DFT results

crystal & system & functional & remark & result \\
\hline
clean Si(001)-2×1 & band of the scissor of SiH2 bonded to C and Si (one mode per cell) at the reacting site after the step SiH3CH3(g) → SiH2CH3* + H* (at the two atoms of one dimer (bare Si and bare Si)), 2.4 nm² cell & rev-vdW-DF2 & not checked against measurements; the product may have lower forms & IR band intensity per simulation cell (electric field along the surface normal) 0.2 km/mol \\
NH$_2$/NH-terminated β-Si$_3$N$_4$(0001) (6.0 NH$_2$ nm⁻², 6.0 NH nm⁻²) & band of the antisymmetric C-H stretch of CH3 bonded to N (2 modes per cell) at the reacting site after the step N-H* + SiMe3(NMe2) → N-SiMe2(NMe2)* + CH4, 1.5 nm² supercell & DFT (PBEsol) & not checked against measurements; the product may have lower forms; rough, from few k-points & in-plane IR intensity per cell (x + y) 31 km/mol \\
GaN(0001) surface with 75% of the surface Ga sites terminated by NH$_2$ and 25% by NH$_3$ & band of the torsion of NH2 bonded to Ga (mixed with the Ga-N stretch of NH2 bonded to Ga; the 2nd highest in wavenumber of 4 such; 2 modes per cell), 1.0 nm² supercell & DFT (PBEsol) & not checked against measurements; the slab has an unscreened polarization field & IR band intensity per simulation cell (electric field along the surface normal) 0.2 km/mol \\
amorphous SiO$_2$ surface with 4.1 OH groups per nm² & band of the bend of OH bonded to Si (mixed with the Si-O stretch of OH bonded to Si; motion of the slab's own bonds; the 4th highest in wavenumber of 4 such; 3 modes per cell), 1.5 nm² supercell & DFT (PBEsol) & not checked against measurements; one small patch, and a learned potential made the glass; less sure, as it couples to atoms that were held & IR band intensity per simulation cell (electric field along the surface normal) 110 km/mol \\